Relaxed structures from a DFT study of the reaction O-H* + Ta(NMe2)5 → O-Ta(NMe2)4* + HNMe2 (first ligand exchange) on amorphous SiO2 with 4.1 OH per nm²

They can include metastable forms, forms that only their symmetry keeps from distorting, and reference structures, such as a clean host or a free molecule. Many lattices were held, and may come from another functional. Learned potentials proposed many of the starting structures, and made any amorphous part.

A slab (10 C, 42 H, 5 N, 60 O, 29 Si and 1 Ta atoms), relaxed in r2SCAN+rVV10 with the first 34 atoms held:
147
Lattice="12.0481 0 0 -0.1842 12.0409 0 0 0 30" pbc="T T F"
H 6.495 8.504 6
H 1.397 2.37 6.221
H 5.891 4.253 6.189
H 11.44 11.547 6.236
O 0.269 11.59 6.618
O 0.771 2.226 6.933
O 8.161 3.645 7.092
H 10.634 4.226 7.212
Si 6.606 3.958 7.436
Si 6.571 8.685 7.449
Si 0.771 0.764 7.654
O 7.192 10.182 7.744
H 2.94 4.14 7.884
Si 9.444 3.98 8.027
O 5.941 2.668 8.148
O 7.549 7.546 8.092
O 5.076 8.57 8.086
O 2.237 0.405 8.21
O 6.488 5.182 8.481
O 9.145 0.083 8.704
O 11.695 0.874 8.784
O 9.067 5.368 8.81
O 3.884 10.753 8.875
O 9.703 2.679 8.951
Si 7.654 6.183 8.968
Si 7.948 10.878 9
Si 3.326 0.06 9.346
Si 10.2 1.178 9.301
Si 4.285 9.267 9.312
O 8.806 9.659 9.647
O 2.968 8.441 9.835
O 6.863 11.426 10.101
O 5.329 9.28 10.562
O 2.308 11.819 10.685
Si 3.005 4.294 9.327
O 2.977 5.887 9.481
O 4.469 1.166 9.661
Si 5.359 2.52 9.667
O 4.376 3.752 9.989
O 1.793 3.566 10.122
O 7.327 6.416 10.54
Si 2.833 7.027 10.585
O 6.522 2.625 10.803
O 10.352 1.096 10.901
Si 9.194 9.483 11.222
O 1.388 6.816 11.302
O 11.722 3.288 11.544
O 10.669 10.017 11.544
Si 1.29 3.311 11.642
O 4.123 7.032 11.586
O 9.034 3.194 11.745
O 9.005 7.966 11.713
Si 7.104 11.499 11.705
Si 10.442 2.373 11.905
Si 4.963 8.399 11.91
O 7.964 0.869 12.039
Si 7.609 2.443 11.996
Si 7.664 7.083 11.969
Si 2.006 0.28 12.14
O 8.165 10.362 12.109
O 1.945 1.915 12.195
O 0.337 11.78 12.404
O 6.406 7.987 12.495
O 1.715 4.579 12.597
O 5.858 11.341 12.727
Si 1.185 6.119 12.763
O 3.979 9.268 12.85
Si 11.41 10.591 12.864
O 7.968 6.06 13.179
O 2.773 11.639 13.275
O 10.692 1.849 13.394
O 11.75 6.096 13.429
O 0.203 9.321 13.421
O 7.127 2.784 13.502
O 1.979 7.18 13.726
O 10.369 11.259 13.94
Si 3.382 10.287 13.954
Si 1.182 8.455 14.387
Si 5.957 11.304 14.378
Si 10.318 0.753 14.523
H 1.855 2.492 14.498
H 8.036 10.482 14.542
Si 8.296 6.466 14.732
O 9.765 7.178 14.764
O 6.218 0.759 14.947
O 8.747 1.003 14.851
Si 7.37 1.892 14.865
Si 11.25 6.573 14.928
O 2.302 9.503 14.885
O 7.144 10.301 14.868
O 4.578 10.698 14.945
H 2.095 4.12 15.146
H 7.077 8.339 15.13
H 0.493 3.337 15.236
C 1.569 3.167 15.312
O 7.173 7.409 15.387
O 0.205 7.75 15.482
O 8.412 5.108 15.629
O 11.254 1.083 15.758
H 3.56 1.488 15.813
H 7.53 3.75 16.031
H 9.321 4.965 15.96
O 11.159 5.327 15.951
O 7.205 2.831 16.149
H 1.865 0.098 16.24
H 3.996 3.058 16.499
H 11.656 0.698 16.607
C 3.328 2.193 16.623
N 1.929 2.596 16.586
H 11.837 5.03 16.634
H 0.716 10.732 16.721
H 10.096 2.97 16.772
C 1.282 11.597 17.098
H 2.672 4.81 17.239
H 1.747 6.332 17.25
H 3.581 1.709 17.57
H 2.129 11.186 17.671
C 9.772 2.889 17.81
C 1.967 5.412 17.811
N 0.604 0.424 17.894
H 9.045 2.068 17.862
H 9.236 3.811 18.09
N 0.747 4.655 18.103
Ta 0.778 2.524 18.188
H 11.161 10.849 18.328
H 11.756 6.489 18.355
N 10.9 2.65 18.681
H 2.468 5.724 18.741
C 11.722 11.645 18.843
C 11.905 5.527 18.868
H 10.932 5.06 19.009
H 11.196 0.211 19.404
H 2.601 0.419 19.402
H 0.344 11.147 19.561
N 1.881 2.356 19.811
H 0.269 5.772 19.861
C 2.705 1.207 20.147
C 10.491 2.615 20.075
H 3.765 1.494 20.205
H 9.74 1.828 20.241
H 10.033 3.568 20.385
H 1.391 4.258 20.576
H 11.339 2.414 20.734
C 2.024 3.403 20.808
H 3.065 3.75 20.867
H 2.418 0.797 21.126
H 1.744 3.027 21.803

A slab (10 C, 42 H, 5 N, 60 O, 29 Si and 1 Ta atoms), relaxed in r2SCAN+rVV10 with the first 34 atoms held:
147
Lattice="12.0481 0 0 -0.1842 12.0409 0 0 0 30" pbc="T T F"
H 6.495 8.504 6
H 1.397 2.37 6.221
H 5.891 4.253 6.189
H 11.44 11.547 6.236
O 0.269 11.59 6.618
O 0.771 2.226 6.933
O 8.161 3.645 7.092
H 10.634 4.226 7.212
Si 6.606 3.958 7.436
Si 6.571 8.685 7.449
Si 0.771 0.764 7.654
O 7.192 10.182 7.744
H 2.94 4.14 7.884
Si 9.444 3.98 8.027
O 5.941 2.668 8.148
O 7.549 7.546 8.092
O 5.076 8.57 8.086
O 2.237 0.405 8.21
O 6.488 5.182 8.481
O 9.145 0.083 8.704
O 11.695 0.874 8.784
O 9.067 5.368 8.81
O 3.884 10.753 8.875
O 9.703 2.679 8.951
Si 7.654 6.183 8.968
Si 7.948 10.878 9
Si 3.326 0.06 9.346
Si 10.2 1.178 9.301
Si 4.285 9.267 9.312
O 8.806 9.659 9.647
O 2.968 8.441 9.835
O 6.863 11.426 10.101
O 5.329 9.28 10.562
O 2.308 11.819 10.685
Si 3.03 4.297 9.319
O 3.064 5.896 9.41
O 4.472 1.159 9.658
Si 5.362 2.51 9.661
O 4.386 3.741 9.996
O 1.81 3.611 10.134
O 7.324 6.414 10.536
Si 2.863 7.003 10.536
O 6.542 2.604 10.773
O 10.336 1.097 10.907
O 1.397 6.739 11.182
Si 9.167 9.497 11.242
O 11.726 3.273 11.496
Si 1.292 3.304 11.64
O 4.134 7.009 11.559
O 9.001 7.969 11.709
O 10.6 10.084 11.656
Si 7.071 11.503 11.707
O 9.028 3.19 11.751
Si 10.443 2.384 11.903
Si 4.965 8.378 11.898
Si 7.6 2.44 11.986
Si 7.663 7.079 11.961
Si 1.989 0.266 12.137
O 7.945 0.862 12.069
O 8.103 10.343 12.12
O 1.951 1.906 12.178
O 0.309 11.806 12.422
O 6.407 7.983 12.487
O 1.674 4.567 12.623
Si 1.137 6.113 12.659
O 5.806 11.35 12.708
O 3.985 9.22 12.857
Si 11.351 10.676 12.966
O 7.94 6.048 13.166
O 11.663 6.158 13.221
O 2.734 11.553 13.242
O 10.715 1.927 13.413
O 7.058 2.82 13.459
O 1.91 7.202 13.6
O 0.098 9.386 13.555
Si 3.355 10.225 13.949
O 10.392 11.421 14.083
Si 1.116 8.41 14.369
Si 5.906 11.318 14.358
H 7.993 10.516 14.498
Si 10.298 0.942 14.625
H 0.991 1.625 14.675
Si 8.238 6.472 14.722
O 9.719 7.163 14.729
H 2.732 1.269 14.835
Si 7.268 1.965 14.846
H 2.173 2.936 14.804
Si 11.176 6.468 14.764
O 6.176 0.775 14.912
O 8.71 1.18 14.887
O 2.285 9.411 14.872
O 7.114 10.343 14.859
O 4.539 10.69 14.935
H 7.038 8.366 15.084
C 1.917 1.925 15.163
O 7.129 7.44 15.359
O 0.174 7.57 15.413
O 11.018 5.075 15.55
O 8.312 5.134 15.65
H 9.248 4.868 15.772
H 0.616 11.325 15.846
O 11.138 1.31 15.939
H 7.33 3.819 16.028
O 6.958 2.914 16.096
H 11.493 4.558 16.29
N 1.793 1.9 16.609
H 3.627 2.961 16.632
H 0.148 9.758 16.575
H 1.837 4.332 16.656
C 0.526 10.766 16.776
H 3.777 1.244 16.969
H 9.262 2.584 17.01
C 3.134 2.121 17.142
H 1.521 10.681 17.218
H 10.781 11.57 17.212
H 1.051 5.775 17.327
C 1.277 4.715 17.506
Ta 0.032 1.858 17.662
N 0.03 3.953 17.702
N 11.676 11.484 17.69
H 8.378 1.339 17.893
C 9.062 2.195 18.007
H 10.928 5.698 18.067
H 3.114 2.345 18.207
H 1.921 4.664 18.395
H 8.506 2.967 18.562
C 11.2 4.755 18.562
H 10.966 9.727 18.649
N 10.293 1.824 18.677
H 10.289 4.215 18.808
H 2.016 11.917 18.81
C 11.424 10.69 18.903
N 1.086 1.58 19.341
H 0.316 10.493 19.416
H 11.706 5.033 19.499
H 10.763 11.241 19.569
C 2.042 0.541 19.659
H 3.017 0.978 19.92
C 10.011 1.551 20.069
H 9.219 0.791 20.173
H 0.252 3.279 20.279
C 1.058 2.56 20.415
H 2.011 3.107 20.477
H 1.534 11.989 20.528
H 10.899 1.193 20.591
H 9.642 2.452 20.591
H 0.903 2.066 21.386

A slab (10 C, 42 H, 5 N, 60 O, 29 Si and 1 Ta atoms), relaxed in r2SCAN+rVV10 with the first 34 atoms held:
147
Lattice="12.0481 0 0 -0.1842 12.0409 0 0 0 30" pbc="T T F"
H 6.495 8.504 6
H 1.397 2.37 6.221
H 5.891 4.253 6.189
H 11.44 11.547 6.236
O 0.269 11.591 6.618
O 0.771 2.226 6.933
O 8.161 3.645 7.092
H 10.633 4.226 7.212
Si 6.606 3.958 7.436
Si 6.571 8.685 7.449
Si 0.771 0.764 7.654
O 7.192 10.182 7.744
H 2.94 4.14 7.884
Si 9.444 3.98 8.027
O 5.941 2.668 8.148
O 7.549 7.546 8.092
O 5.076 8.57 8.086
O 2.237 0.405 8.21
O 6.488 5.182 8.481
O 9.145 0.083 8.704
O 11.695 0.874 8.784
O 9.067 5.368 8.81
O 3.884 10.753 8.875
O 9.703 2.679 8.951
Si 7.654 6.183 8.968
Si 7.948 10.878 9.001
Si 3.326 0.06 9.346
Si 10.2 1.178 9.301
Si 4.285 9.267 9.312
O 8.806 9.659 9.647
O 2.968 8.441 9.835
O 6.863 11.426 10.101
O 5.329 9.28 10.562
O 2.308 11.819 10.685
Si 3.019 4.295 9.328
O 3.018 5.893 9.448
O 4.472 1.164 9.66
Si 5.366 2.516 9.668
O 4.389 3.751 9.99
O 1.814 3.593 10.156
O 7.323 6.419 10.537
Si 2.855 7.016 10.566
O 6.537 2.622 10.799
O 10.35 1.095 10.904
Si 9.197 9.476 11.217
O 1.41 6.775 11.268
O 10.679 10.007 11.511
O 11.74 3.277 11.55
O 4.139 7.022 11.571
Si 1.31 3.309 11.673
O 9.004 7.961 11.714
Si 7.105 11.492 11.703
O 9.048 3.183 11.766
Si 10.459 2.368 11.913
Si 4.962 8.397 11.91
O 7.957 0.863 12.049
Si 7.612 2.441 12.002
Si 7.658 7.083 11.965
Si 2.011 0.279 12.144
O 8.176 10.362 12.106
O 1.963 1.914 12.219
O 0.329 11.797 12.382
O 6.41 7.997 12.491
O 1.71 4.571 12.648
Si 1.19 6.12 12.742
O 5.853 11.309 12.71
Si 11.416 10.593 12.826
O 3.969 9.242 12.857
O 7.943 6.049 13.169
O 11.726 6.13 13.349
O 2.765 11.601 13.258
O 10.727 1.845 13.409
O 0.215 9.335 13.387
O 7.125 2.788 13.506
O 1.967 7.195 13.695
O 10.347 11.245 13.888
Si 3.372 10.265 13.961
Si 1.169 8.459 14.37
H 8.015 10.414 14.433
Si 5.952 11.278 14.36
Si 10.291 0.726 14.481
Si 8.248 6.46 14.725
O 9.718 7.173 14.75
O 8.737 0.989 14.827
H 4.329 5.099 14.753
Si 11.209 6.589 14.84
O 7.151 10.285 14.846
O 6.215 0.74 14.904
Si 7.358 1.879 14.858
O 2.285 9.496 14.895
O 4.58 10.674 14.939
H 3.562 1.336 15.042
H 3.336 3.088 15.116
H 7.06 8.357 15.127
H 1.931 1.995 15.234
O 7.136 7.419 15.366
O 0.156 7.749 15.426
C 2.987 2.14 15.524
H 1.941 4.817 15.461
O 8.344 5.107 15.628
O 11.243 0.97 15.769
O 11.113 5.303 15.839
C 4.519 5.444 15.787
H 4.402 6.541 15.78
H 9.25 4.922 15.934
H 11.895 4.76 15.992
H 5.558 5.222 16.033
H 7.49 3.716 16.074
O 7.213 2.781 16.168
H 11.125 0.422 16.549
C 2.26 5.152 16.472
H 2.098 6.241 16.516
N 3.636 4.82 16.742
N 3.144 2.098 16.965
H 3.052 12.01 16.953
H 1.629 0.659 17.218
H 1.599 4.687 17.212
H 5.422 0.765 17.257
C 2.699 0.797 17.442
H 6.164 6.571 17.98
Ta 4.049 3.452 18.206
C 5.711 0.783 18.308
H 7.693 4.817 18.317
H 6.811 0.85 18.351
H 2.842 0.705 18.521
H 4.482 6.411 18.525
H 1.166 2.692 18.696
N 5.625 4.646 18.713
C 5.508 6.098 18.727
H 5.244 11.863 18.768
H 7.159 3.217 18.864
N 5.082 1.891 18.986
C 7.002 4.286 18.993
C 1.331 3.319 19.574
N 2.681 3.852 19.584
H 0.588 4.133 19.562
H 5.801 6.494 19.713
H 7.285 4.571 20.019
C 5.402 1.876 20.401
H 1.135 2.715 20.473
H 6.489 1.871 20.58
C 2.903 4.697 20.744
H 3.919 5.093 20.746
H 2.201 5.544 20.754
H 4.991 0.975 20.884
H 4.989 2.751 20.91
H 2.75 4.133 21.677

A slab (10 C, 42 H, 5 N, 60 O, 29 Si and 1 Ta atoms), relaxed in r2SCAN+rVV10 with the first 34 atoms held:
147
Lattice="12.0481 0 0 -0.1842 12.0409 0 0 0 30" pbc="T T F"
H 6.495 8.504 6
H 1.397 2.37 6.221
H 5.891 4.253 6.189
H 11.44 11.547 6.236
O 0.269 11.591 6.618
O 0.771 2.226 6.933
O 8.161 3.645 7.092
H 10.633 4.226 7.212
Si 6.606 3.958 7.436
Si 6.571 8.685 7.449
Si 0.771 0.764 7.654
O 7.192 10.182 7.744
H 2.94 4.14 7.884
Si 9.444 3.98 8.027
O 5.941 2.668 8.148
O 7.549 7.546 8.092
O 5.076 8.57 8.086
O 2.237 0.405 8.21
O 6.488 5.182 8.481
O 9.145 0.083 8.704
O 11.695 0.874 8.784
O 9.067 5.368 8.81
O 3.884 10.753 8.875
O 9.703 2.679 8.951
Si 7.654 6.183 8.968
Si 7.948 10.878 9.001
Si 3.326 0.06 9.346
Si 10.2 1.178 9.301
Si 4.285 9.267 9.312
O 8.806 9.659 9.647
O 2.968 8.441 9.835
O 6.863 11.426 10.101
O 5.329 9.28 10.562
O 2.308 11.819 10.685
Si 3.02 4.294 9.329
O 3.017 5.892 9.448
O 4.472 1.165 9.66
Si 5.367 2.515 9.668
O 4.39 3.75 9.992
O 1.814 3.59 10.156
O 7.324 6.418 10.537
Si 2.855 7.016 10.566
O 6.54 2.62 10.797
O 10.351 1.095 10.904
Si 9.198 9.476 11.216
O 1.41 6.776 11.268
O 11.74 3.277 11.55
O 10.68 10.008 11.509
O 4.141 7.021 11.57
Si 1.31 3.308 11.672
O 9.006 7.961 11.713
Si 7.105 11.491 11.703
O 9.049 3.181 11.77
Si 10.46 2.366 11.915
Si 4.963 8.396 11.909
O 7.96 0.862 12.049
Si 7.613 2.439 12.002
Si 7.66 7.083 11.965
Si 2.013 0.278 12.144
O 8.176 10.361 12.105
O 1.963 1.913 12.222
O 0.331 11.795 12.385
O 6.411 7.997 12.49
O 1.71 4.572 12.645
Si 1.19 6.121 12.742
O 5.854 11.309 12.711
Si 11.415 10.592 12.825
O 3.969 9.24 12.856
O 7.946 6.052 13.17
O 2.77 11.6 13.255
O 10.733 1.843 13.41
O 11.728 6.13 13.351
O 0.212 9.333 13.389
O 7.12 2.786 13.503
O 1.967 7.196 13.695
O 10.344 11.245 13.884
Si 3.375 10.265 13.96
Si 1.17 8.46 14.37
H 8.019 10.414 14.427
Si 5.955 11.277 14.362
Si 10.291 0.724 14.481
H 4.303 4.953 14.637
Si 8.252 6.463 14.727
O 8.738 0.993 14.825
Si 11.212 6.589 14.843
O 9.722 7.176 14.753
O 7.156 10.285 14.844
O 6.217 0.738 14.91
Si 7.357 1.881 14.858
O 2.285 9.497 14.893
O 4.584 10.669 14.938
H 3.557 1.185 15.141
H 3.308 2.935 15.131
H 7.068 8.361 15.134
H 1.924 1.832 15.357
H 1.925 4.685 15.386
O 7.14 7.421 15.369
O 0.161 7.747 15.428
C 2.987 2.005 15.6
O 8.349 5.108 15.626
H 4.347 6.444 15.593
C 4.493 5.353 15.65
O 11.242 0.957 15.772
O 11.114 5.302 15.84
H 9.255 4.923 15.934
H 5.541 5.171 15.897
H 11.889 4.747 15.98
H 7.495 3.724 16.066
O 7.214 2.79 16.163
C 2.25 5.045 16.387
H 2.061 6.131 16.418
H 11.114 0.411 16.55
N 3.637 4.752 16.644
N 3.201 2.042 17.034
H 1.611 4.573 17.142
H 3.157 11.96 17.131
H 5.554 0.81 17.299
H 1.731 0.585 17.43
C 2.807 0.761 17.598
H 6.055 6.694 17.816
Ta 4.106 3.482 18.175
H 7.677 5.057 18.238
C 5.87 0.882 18.339
H 6.968 0.983 18.352
H 4.382 6.464 18.367
N 5.621 4.775 18.626
C 5.424 6.218 18.582
H 2.997 0.731 18.673
H 1.231 2.698 18.699
H 7.232 3.438 18.813
H 5.44 11.976 18.848
C 7.014 4.499 18.92
N 5.224 1.999 18.987
H 0.646 4.148 19.547
C 1.396 3.342 19.565
N 2.742 3.888 19.555
H 5.691 6.671 19.55
H 7.276 4.817 19.943
C 5.566 2.047 20.395
H 1.215 2.749 20.475
H 6.655 2.09 20.558
C 2.963 4.749 20.703
H 3.97 5.166 20.686
H 2.244 5.583 20.712
H 5.196 1.15 20.918
H 5.128 2.925 20.879
H 2.833 4.192 21.644

A slab (10 C, 42 H, 5 N, 60 O, 29 Si and 1 Ta atoms), relaxed in r2SCAN+rVV10 with the first 34 atoms held:
147
Lattice="12.0481 0 0 -0.1842 12.0409 0 0 0 30" pbc="T T F"
H 6.495 8.504 6
H 1.397 2.37 6.221
H 5.891 4.253 6.189
H 11.44 11.547 6.235
O 0.269 11.591 6.618
O 0.771 2.226 6.933
O 8.161 3.645 7.092
H 10.633 4.226 7.212
Si 6.606 3.958 7.436
Si 6.571 8.685 7.449
Si 0.771 0.764 7.654
O 7.192 10.182 7.744
H 2.94 4.14 7.884
Si 9.444 3.98 8.027
O 5.941 2.668 8.148
O 7.549 7.546 8.092
O 5.076 8.57 8.086
O 2.237 0.405 8.21
O 6.488 5.182 8.481
O 9.145 0.083 8.704
O 11.695 0.874 8.784
O 9.067 5.368 8.81
O 3.884 10.753 8.875
O 9.703 2.679 8.951
Si 7.654 6.183 8.968
Si 7.948 10.878 9.001
Si 3.326 0.06 9.346
Si 10.2 1.178 9.301
Si 4.285 9.267 9.312
O 8.806 9.659 9.647
O 2.968 8.441 9.835
O 6.863 11.426 10.101
O 5.329 9.28 10.562
O 2.308 11.819 10.685
Si 3.008 4.288 9.33
O 2.991 5.885 9.467
O 4.474 1.164 9.662
Si 5.366 2.518 9.669
O 4.38 3.747 9.991
O 1.799 3.57 10.143
O 7.318 6.417 10.536
Si 2.847 7.021 10.574
O 6.543 2.637 10.794
O 10.363 1.098 10.905
Si 9.199 9.47 11.213
O 1.404 6.806 11.29
O 10.693 9.982 11.484
O 11.743 3.274 11.591
O 4.135 7.026 11.575
Si 1.314 3.305 11.67
O 8.999 7.958 11.714
Si 7.111 11.494 11.702
O 9.06 3.175 11.804
Si 10.468 2.349 11.94
Si 4.959 8.399 11.91
O 7.973 0.867 12.013
Si 7.615 2.438 11.998
Si 7.652 7.081 11.965
Si 2.017 0.279 12.145
O 8.183 10.363 12.104
O 1.966 1.912 12.221
O 0.34 11.779 12.38
O 6.406 8 12.491
O 1.743 4.581 12.614
O 5.869 11.338 12.728
Si 1.205 6.119 12.752
O 3.968 9.258 12.849
Si 11.436 10.558 12.798
O 7.933 6.048 13.171
O 0.25 9.303 13.345
O 2.777 11.625 13.271
O 10.743 1.794 13.43
O 11.75 6.107 13.375
O 7.101 2.759 13.5
O 1.989 7.172 13.725
O 10.352 11.184 13.855
Si 3.379 10.278 13.959
Si 1.19 8.454 14.365
H 8.008 10.413 14.415
Si 5.954 11.291 14.38
Si 10.267 0.65 14.463
O 8.7 0.904 14.742
H 3.828 2.674 14.685
H 1.3 3.373 14.715
Si 8.26 6.486 14.717
O 9.734 7.187 14.709
Si 7.369 1.855 14.849
Si 11.221 6.604 14.85
O 7.152 10.286 14.847
H 3.696 4.934 14.899
O 2.29 9.506 14.889
O 4.584 10.67 14.943
O 6.202 0.742 14.963
H 5.459 5.042 15.099
H 7.094 8.407 15.104
H 4.478 6.511 15.163
O 7.169 7.47 15.35
H 1.34 1.766 15.444
C 4.491 5.445 15.444
O 0.163 7.771 15.422
O 8.364 5.146 15.641
C 1.391 2.839 15.675
O 11.127 0.826 15.821
H 3.583 1.363 15.848
C 3.727 2.452 15.761
O 11.105 5.361 15.891
H 7.594 3.719 16.014
H 9.269 4.988 15.968
H 4.671 2.706 16.244
O 7.352 2.777 16.151
H 11.881 4.907 16.244
H 0.515 3.065 16.288
N 2.614 3.157 16.373
H 10.941 0.244 16.56
N 4.321 5.277 16.87
H 2.757 7.302 16.88
H 5.227 7.148 17.311
H 6.315 5.762 17.377
C 5.289 6.089 17.596
H 1.385 7.933 17.814
C 2.38 7.466 17.892
Ta 2.879 4.374 17.977
H 5.748 3.367 18.132
H 0.035 1.925 18.181
H 11.002 4.011 18.342
H 3.04 8.195 18.389
H 1.756 1.763 18.585
N 1.033 3.746 18.635
N 2.328 6.219 18.626
H 11.924 5.495 18.677
H 5.127 6.01 18.675
C 0.843 2.315 18.822
C 11.842 4.435 18.919
C 5.401 3.084 19.125
H 5.519 1.995 19.228
N 4.016 3.476 19.334
H 0.564 2.091 19.864
H 6.057 3.559 19.87
H 11.56 4.343 19.981
C 1.916 6.464 19.995
H 0.941 6.975 20.055
H 2.648 7.108 20.509
H 1.835 5.53 20.556
C 3.574 3.114 20.67
H 3.688 2.032 20.84
H 2.525 3.372 20.818
H 4.171 3.631 21.436

A slab (10 C, 42 H, 5 N, 60 O, 29 Si and 1 Ta atoms), relaxed in r2SCAN+rVV10 with the first 34 atoms held:
147
Lattice="12.0481 0 0 -0.1842 12.0409 0 0 0 30" pbc="T T F"
H 6.495 8.504 6
H 1.397 2.37 6.221
H 5.891 4.253 6.189
H 11.44 11.547 6.236
O 0.269 11.59 6.618
O 0.771 2.226 6.933
O 8.161 3.645 7.092
H 10.634 4.226 7.212
Si 6.606 3.958 7.436
Si 6.571 8.685 7.449
Si 0.771 0.764 7.654
O 7.192 10.182 7.744
H 2.94 4.14 7.884
Si 9.444 3.98 8.027
O 5.941 2.668 8.148
O 7.549 7.546 8.092
O 5.076 8.57 8.086
O 2.237 0.405 8.21
O 6.488 5.182 8.481
O 9.145 0.083 8.704
O 11.695 0.874 8.784
O 9.067 5.368 8.81
O 3.884 10.753 8.875
O 9.703 2.679 8.951
Si 7.654 6.183 8.968
Si 7.948 10.878 9
Si 3.326 0.06 9.346
Si 10.2 1.178 9.301
Si 4.285 9.267 9.312
O 8.806 9.659 9.647
O 2.968 8.441 9.835
O 6.863 11.426 10.101
O 5.329 9.28 10.562
O 2.308 11.819 10.685
Si 3.015 4.29 9.326
O 3.022 5.886 9.455
O 4.475 1.16 9.661
Si 5.365 2.514 9.666
O 4.38 3.741 9.996
O 1.8 3.571 10.129
O 7.31 6.411 10.534
Si 2.855 7.017 10.565
O 6.541 2.626 10.789
O 10.356 1.098 10.903
Si 9.188 9.466 11.218
O 1.407 6.79 11.254
O 10.675 9.983 11.513
O 11.734 3.275 11.562
O 4.135 7.027 11.576
Si 1.303 3.307 11.651
O 8.992 7.951 11.7
Si 7.106 11.496 11.706
O 9.05 3.181 11.792
Si 10.459 2.359 11.926
Si 4.965 8.397 11.91
O 7.976 0.865 12.023
Si 7.612 2.437 11.993
Si 7.654 7.068 11.966
Si 1.999 0.27 12.14
O 8.164 10.354 12.108
O 1.948 1.907 12.211
O 0.324 11.77 12.377
O 6.407 7.989 12.495
O 1.732 4.576 12.6
Si 1.182 6.12 12.721
O 5.862 11.365 12.737
Si 11.424 10.553 12.826
O 3.988 9.261 12.861
O 7.936 6.03 13.163
O 11.731 6.145 13.304
O 2.747 11.611 13.277
O 10.733 1.81 13.416
O 0.23 9.307 13.391
O 7.081 2.766 13.487
O 1.992 7.164 13.689
O 10.357 11.208 13.887
Si 3.361 10.265 13.964
Si 1.167 8.411 14.376
Si 5.935 11.318 14.389
Si 10.27 0.673 14.468
H 2.003 3.077 14.506
H 7.995 10.435 14.492
O 9.758 7.231 14.648
Si 8.325 6.462 14.704
O 8.712 0.967 14.772
Si 11.205 6.501 14.845
Si 7.363 1.891 14.852
H 3.678 4.849 14.905
O 2.29 9.463 14.892
O 7.117 10.306 14.875
O 4.554 10.708 14.949
O 6.199 0.771 14.983
H 4.571 6.377 15
H 7.106 8.336 15.091
H 5.439 4.847 15.192
H 4.084 2.564 15.346
C 4.495 5.362 15.414
O 7.192 7.407 15.357
O 0.186 7.678 15.435
H 1.25 1.872 15.544
C 1.531 2.933 15.483
H 0.627 3.546 15.507
O 8.508 5.13 15.622
O 11.135 0.751 15.839
H 9.51 5.006 15.786
O 11.088 5.221 15.757
H 7.71 3.756 15.987
O 7.33 2.85 16.131
H 11.046 1.568 16.338
C 3.677 2.453 16.358
H 3.433 1.39 16.499
N 2.472 3.274 16.534
H 0.076 4.763 16.924
N 4.261 5.42 16.85
H 2.97 7.62 16.952
H 4.472 2.72 17.06
H 5.404 7.183 17.124
H 6.297 5.677 17.317
C 5.331 6.16 17.511
H 0.49 2.481 17.755
N 0.443 4.595 17.905
Ta 2.749 4.714 17.902
H 1.613 8.281 17.881
C 2.598 7.798 17.962
H 10.925 3.18 18.107
C -0.045 3.257 18.301
H -0.06 6.602 18.307
H 10.645 5.457 18.457
H 3.274 8.51 18.457
H 5.17 6.203 18.589
C 11.712 5.608 18.652
N 2.526 6.554 18.714
H 2.648 1.885 18.887
H 0.12 3.105 19.371
H 4.295 1.846 19.547
N 3.39 3.762 19.508
C 3.305 2.312 19.645
H 11.898 5.519 19.723
C 2.113 6.832 20.078
H 1.181 7.415 20.125
H 5.286 3.908 20.429
H 4.33 5.404 20.438
C 4.271 4.32 20.523
H 2.906 2.051 20.635
H 1.969 5.911 20.649
H 2.887 7.43 20.586
H 3.9 4.071 21.527
